First-principles data

ωB97X-D3(BJ) run on transition state of the gas-phase ligand exchange Sc(Me-amd)Cp2 + SiH2Cl2 → ScCp2Cl + SiH2ClN(C(CH3)(NCH3))(CH3), singlet path, step 1 of 2; Me-amd: N,N'-dimethylacetamidinate finished: scissile Sc–N bond distance = 2.24 Å, Mayer bond order of the Sc–N bond broken in the reaction = 0.53, scissile Si–Cl bond distance = 2.24 Å, Mayer bond order of the Si–Cl bond broken in the reaction = 0.84, r_Sc–Cl (bond formed during the reaction) = 3.39 Å, Sc-Cl Mayer bond order (bond formed by the reaction) = 0.17
HSE06 hybrid DFT run on zirconium orthosilicate (ZrSiO4) [I41/amd], boron interstitial defect, atoms exchanged with reservoirs of the pure elements (remark: a lower state may be missing; not checked against measurements) finished: E_form (E_F at midgap) = 1.16 eV, favoured charge state with the Fermi energy at the middle of the band gap = 3 e, formation energy at the VBM for charge state +3 = -8.52 eV, formation energy at the VBM for charge state +1 = 0.42 eV, formation energy at the VBM for charge state -1 = 10.61 eV, formation energy at the VBM for charge state -3 = 21.75 eV
r2SCAN meta-GGA run on hexagonal gallium(III) nitride, substitutional phosphorus on the nitrogen site paired with a lithium interstitial defect, charge +1, atom: Ga with 3 N at 1.88 to 1.99 Å, 1 P at 2.22 Å and 1 Li at 2.34 Å, 2.2 Å from the defect finished: Ga Bader charge q (ground state) = 1.40 e, Δq_Bader(Ga) relative to the pristine bulk = -0.21 e
DFT (PBEsol) run on Zn diffusion along the coincidence interface of Ru(0001) with O-terminated α-quartz SiO2(0001), matched at 13:4 surface cells, rotated by 13.9°, SiO2 strained by -0.9% and -0.9% (remark: the same calculation in r2SCAN missed its lab check; an idealized interface) finished: energy penalty for substitutional occupancy by Zn relative to its most stable state there = 0.00 eV, relative stability of the Zn_Ru–V_Ru pair (energy above the most stable Zn state there) = 0.26 eV
HSE06 ΔSCF on r2SCAN+rVV10 geometries run on α-cristobalite SiO2(101) slab with single (Q3) silanols at a coverage of 4.9 nm⁻², O atom (in ClHOSb; bonded to H and Sb; accepting an H bond from O, donating an H bond to O) of the adsorbed product of the step O-SbCl2* + H2O → O-SbCl(OH)* + HCl (earlier: SbCl3 binds at O-H and loses Cl as HCl), at a coverage of 0.61/nm² (remark: not checked against measurements; the product may have lower forms; less sure, as electrons probably drifted into a level that the hole pulls down) finished: O 1s BE shift from O with 2 bonded H neighbors in H2O vapor = -2.02 eV
ωB97M-V/SMD//B3LYP-D4 run on Si–N bond cleavage by H3PO4 together with H3O⁺ in the silicon nitride cluster model Si(NH2)(OH)2-N(SiH3)2 in aqueous solution, explicit solvation by 3 extra waters, 1 molar etchant in preassociated form, associative channel (remark: this method missed its lab check) finished: ΔG(separated reactants → product complex) at 25 °C = -25.6 kJ/mol
RPBE ΔSCF on r2SCAN+rVV10 geometries run on adsorbate-free Al (111) facet, Ta atom (bonded to 5 Cl, and to 4 Al of the surface) of intact adsorbed TaCl5, at a coverage of 0.91/nm² (remark: not checked against measurements; less sure for a transition metal in a compound) finished: work-function-corrected Ta 4f7/2 binding energy shift vs. Ta with 5 bonded Cl neighbours in TaCl5 vapour (Φ of the adsorbate-free surface added) = -5.55 eV
RPBE on rescaled rev-vdW-DF2 geometries run on O diffusion into the Ru(10-11) surface, O coverage 4.5 nm⁻² (3 per cell), least strongly bound atom, lowest-energy adsorption site → lowest-energy subsurface site (depth ≤ 2.15 Å), others stay on the surface (remark: not checked against measurements) finished: zero-point-exclusive overall barrier height = 3.08 eV
r2SCAN meta-GGA run on single oxygen vacancy co-decorated with H and F near the amorphous HfO2/amorphous SiO2 heterointerface, 0.3 Å into the a-HfO2 from interface 1 (remark: one site in one model; the same calculation in HSE06 missed its lab check) finished: +2/0 trap level above the valence band edge of amorphous HfO2 = 2.11 eV
r2SCAN+rVV10 run on Sc- and H-doped o-Hf0.5Zr0.5O2 (Pca2₁), Sc on 3.12% of cation sites and H on 1.56% of anion sites, zero stress, single Zr16Hf15ScO63H SQS, single domain, axis 1 ∥ long axis, axis 3 ∥ P (fluorite reference) (remark: not checked against measurements) finished: C11 = 390 GPa, C22 = 398 GPa, C33 = 389 GPa, C23 = 130 GPa, C13 = 115 GPa, C12 = 151 GPa
HSE06 hybrid DFT run on HZO (HfZrO4) [Pc], substitutional titanium on the hafnium site paired with a hydrogen interstitial defect, polar orthorhombic phase, Hf and Zr in alternate (001) planes, charge -2, spin 1/2, about C1 symmetry, nucleus: H with 1 Zr at 1.96 Å, 1 Hf at 1.98 Å and 2 O at 2.13 to 2.15 Å, part of the defect, 2.59 Å from the atom with the most spin finished: A_iso(¹H) = -1.63 MHz, ¹H anisotropic hyperfine constant b (A∥ = a + 2b) = 4.91 MHz, net unpaired spin inside the atomic Voronoi polyhedron = 0.007 electrons
r2SCAN meta-GGA run on a-In-Zn-O (cation ratio In:Zn = 5:1), O atom (of a hydroxyl; neighbours In at 2.17 Å (which has 5 O), In at 2.30 Å (5 O), In at 2.36 Å (5 O); H at 0.970 Å; 0.97 Å from the defect) at two interstitial H from a split H2 (charge 0; as one H on metal and a hydroxyl; the metals nearest to either H are In at 1.8 Å, Zn at 2.3 Å, Zn at 2.4 Å, In at 2.8 Å and In at 2.8 Å) (remark: not checked against measurements; a learned potential made the glass; with the core hole its sign may differ) finished: O 1s binding energy shift in the initial-state approximation, relative to the O mean in the pristine film = 1.50 eV, initial-state ΔBE(O 1s) vs. the same atom without the defect = 1.85 eV
ωB97M-V/SMD//B3LYP-D4 run on H3PO4-mediated Si–N bond cleavage in the Si(NHSiH3)(NH2)2-NH2 cluster model of SiN_x in water, 3 added explicit waters, c(etchant) = 1 mol/L, along the associative path (remark: this method missed its lab check; the change with temperature is unreliable; ωB97M-V's Si-N barriers are far below those from measured etch rates) finished: largest free energy barrier at 80 °C measured from the reactants or any preceding on- or off-pathway minimum = 38.1 kJ/mol, largest free energy barrier at 160 °C measured from the reactants or any preceding on- or off-pathway minimum = 38.4 kJ/mol
binary-encounter-Bethe (BEB) theory on Hartree-Fock orbitals with an ωB97M-V threshold run on gaseous GaCl2(hfac), name: dichloro(hexafluoroacetylacetonato)gallium (remark: not checked against measurements) finished: total ionisation cross section σ_ion for 12 eV electrons = 0.121 Å², total ionisation cross section σ_ion for 15 eV electrons = 1.25 Å², total ionisation cross section σ_ion for 20 eV electrons = 4.24 Å², total ionisation cross section σ_ion for 30 eV electrons = 10.8 Å², total ionisation cross section σ_ion for 50 eV electrons = 18.2 Å², total ionisation cross section σ_ion for 70 eV electrons = 21.0 Å²
LAK on r2SCAN geometries run on amorphous oxide with a metal composition of In:Ga:Zn = 3:2:1, O atom (bonded to 1 In and 2 Ga; 3.23 Å from the defect) at an O vacancy holding one H (charge -1; as H on metal; the missing O was bonded to 2 In, 1 Ga and 1 Zn; nearest metals Ga at 2.1 Å, In at 2.1 Å, Zn at 2.5 Å, In at 2.5 Å and In at 3.6 Å) (remark: such values missed their lab check; a learned potential made the glass; metals trap two of the electrons, and in HSE06 such forms are almost never as stable as charge +1; includes a lasting rearrangement of the glass; the sign means little, as η is near 1) finished: nuclear quadrupole coupling constant C_Q of ¹⁷O = 3.54 MHz
HSE06 hybrid DFT run on monoclinic HfO2 [P21/c], Lu on Hf's site next to Ti on Hf's site, charge +1, spin 1, about C1 symmetry, nucleus: O with 1 Ti at 2.08 Å and 2 Hf at 2.23 to 2.27 Å, with the most spin finished: a_iso(¹⁷O) = -24.4 MHz, A_dip(¹⁷O) (A∥ = A_iso + 2A_dip) = -61.4 MHz, oxygen-17 quadrupole coupling constant (QCC) = -13.8 MHz, asymmetry parameter of the electric-field-gradient (EFG) tensor = 0.25, net unpaired spin inside the atomic Voronoi polyhedron = 0.829 electrons, PAW-sphere s spin population of the atom = 0.012 electrons